DFT results

| Formula | Space group | System | Functional | Calculated smallest direct gap [eV] |
|---|---|---|---|---|
| Y3AlO6 | R3 | +1.6% equibiaxial strain in (0001), other strain components zero | HSE06@PBE | 6.173 |